Computed values

The (100) surface of LaIrPdGa2 (P4/nmm) (8.5 Å film) was studied in PET-OMAD-S (machine-learned potential), where its surface energy per unit area equals 1.08 J m⁻².

A (100) slab of Au8InSn2 (C2/m) (22.1 Å thin film) was studied in DFT (r2SCAN) (remark: doubtful: it includes the strain energy of another functional's geometry), where its surface energy per unit area equals 0.44 J m⁻².

A (110) slab of Ni2VP3 (Pmc21) (9.0 Å thin film) was studied in MACE-MPA-0 (machine-learned potential), where its surface energy per unit area equals 1.15 J m⁻².

Within DFT (LDA), the (11-20) surface of Zn3Al (R-3m) (8.4 Å film) (remark: doubtful: it includes the strain energy of another functional's geometry) is found to have a surface energy per unit area of 1.38 J m⁻².

Within hybrid DFT (HSE06), a (110) slab of CdZnTe2 (Pmc21) (7.7 Å thin film) is found to have a surface energy per unit area of 0.21 J m⁻².

Within DFT-PBEsol, a (001) slab of Cd2CuP2O8 (P-1) (19.5 Å thin film) is found to have a surface energy per unit area of 0.37 J m⁻².

A (10-10) slab of Mn3Cu4Ge2 (P-62m) (12.0 Å thin film) was studied in DFT-PBEsol, where its surface energy per unit area equals 1.50 J m⁻².

A (110) slab of Ca2Nb2O7 (C2/m) (16.4 Å thin film) was studied in rev-vdW-DF2 (remark: doubtful: it includes the strain energy of another functional's geometry), where its surface energy per unit area equals 0.82 J m⁻².

A (110) slab of Ag7Cu (P4/mmm) (10.1 Å thin film) was studied in DFT-PBEsol, where its surface energy per unit area equals 1.14 J m⁻².

Within SevenNet-0 (machine-learned potential), a (0001) slab of BaMg3 (P63/mmc) (10.7 Å thin film) is found to have a surface energy per unit area of 0.37 J m⁻².

Within DFT-PBEsol, a (001) slab of CrNiP (Pnma) (6.7 Å thin film) (remark: not the ground state) is found to have a surface energy per unit area of 2.17 J m⁻².

Within vdW-DF2, a (11-20) slab of InAl3P2Sb2 (R3m) (4.2 Å thin film) (remark: doubtful: it includes the strain energy of another functional's geometry) is found to have a surface energy per unit area of 0.43 J m⁻².

Within PET-OMat-S (machine-learned potential), the (100) surface of ScGeTe (P4/nmm) (9.6 Å film) is found to have a surface energy per unit area of 0.86 J m⁻².

Within hybrid DFT (HSE06), a (110) slab of ScNi2Zn (P4/mmm) (4.4 Å thin film) (remark: doubtful: it includes the strain energy of another functional's geometry) is found to have a surface energy per unit area of 1.33 J m⁻².

A (101) slab of V2Sn (I4/mmm) (15.2 Å thin film) was studied in hybrid DFT (HSE06) (remark: doubtful: it includes the strain energy of another functional's geometry), where its surface energy per unit area equals 1.97 J m⁻².

Within r2SCAN+SOC, a (100) slab of NbMo (P4/nmm) (4.5 Å thin film) is found to have a surface energy per unit area of 2.65 J m⁻².